First-principles data

compound & case & functional & remark & shortest edge of the pseudocubic cell [Å] & middle edge of the pseudocubic cell [Å] & longest edge of the pseudocubic cell [Å] \\
\hline
P21/c ZrO$_2$ co-doped with 12.5% Al and 6.25% Ge on the cation sublattice, charge-compensated by vacancies on 3.12% of O sites & stress-free, one quasi-random Zr26Al4Ge2O62 cell & r2SCAN+rVV10 & not checked against measurements & 5.099 & 5.111 & 5.301 \\
tetragonal P42/nmc phase of HfO$_2$ with 1.56% of the O sublattice left vacant without charge compensation & clamped to the polar phase's (111) plane at 0% biaxial strain, in its own lowest orientation, Hf32O63 cell & GGA-PBEsol & not checked against measurements & 5.039 & 5.040 & 5.172 \\
antipolar Pbca phase of ZrO$_2$ with Ba substituted on 3.12% of the cation sites and 1.56% of the O sites vacant for charge compensation & clamped to the polar phase's (001) plane at +1% biaxial strain, in its own lowest orientation, one quasi-random Zr31BaO63 cell & r2SCAN+rVV10 & not checked against measurements & 5.009 & 5.113 & 5.344 \\
monoclinic (P21/c) Hf0.5Zr0.5O2 with N on 9.38% of the anion sites and compensating vacancies on 4.69% of the O sites & stress-free, one quasi-random Hf16Zr16O55N6 cell & r2SCAN+rVV10 & not checked against measurements & 5.157 & 5.170 & 5.300 \\
(Al, Si)-codoped ZrO$_2$ in the antipolar Pbca structure (12.5% and 6.25% cation substitution, respectively, with compensating vacancies at 3.12% of O sites) & stress-free, one quasi-random Zr26Al4Si2O62 cell & r²SCAN & not checked against measurements & 5.009 & 5.059 & 5.157 \\
antipolar o-HfO$_2$ (Pbca) with Si substituted at 6.25% of the cation sites & clamped to the polar phase's (001) plane at +1% biaxial strain, in its own lowest orientation, one quasi-random Hf30Si2O64 cell & r²SCAN & not checked against measurements & 4.942 & 5.047 & 5.351 \\
Sn-doped Pbcn HfO$_2$ (3.12 cat.% Sn) & stress-free, one quasi-random Hf31SnO64 cell & DFT-LDA & not checked against measurements & 4.880 & 5.148 & 5.646 \\
non-polar orthorhombic Hf$_{0.5}$Zr$_{0.5}$O$_2$ (space group Pbcn) co-doped with 6.25 cat.% Sc and 6.25 cat.% Ta & stress-free, one quasi-random Hf14Zr14Sc2Ta2O64 cell & GGA-PBEsol & not checked against measurements & 4.923 & 5.192 & 5.696 \\
Yb-doped m-Hf$_{0.5}$Zr$_{0.5}$O$_2$ (P21/c), 12.5 cat% Yb, with 3.12% compensating O vacancies & stress-free, one quasi-random Hf14Zr14Yb4O62 cell & r2SCAN+rVV10 & not checked against measurements & 5.166 & 5.203 & 5.321 \\
polar orthorhombic HfO$_2$ (space group Pca2₁) & clamped to the polar phase's (111) plane at 0% biaxial strain, in its own lowest orientation & DFT-LDA & not checked against measurements & 4.977 & 4.997 & 5.183 \\
monoclinic (P21/c) HfO2 with Sr on 6.25% of the cation sites and compensating vacancies on 3.12% of the O sites, with the dopants filling adjacent cation planes in turn, normal to the polar phase's b axis & stress-free, Hf30Sr2O62 cell & r²SCAN & not checked against measurements & 5.121 & 5.238 & 5.315 \\
P42/nmc-phase ZrO$_2$ whose cation sites are 6.25% Sc and whose O sites are 1.56% vacant, the vacancies compensating the dopant & stress-free, one quasi-random Zr30Sc2O63 cell & GGA-PBEsol & not checked against measurements & 5.066 & 5.067 & 5.154 \\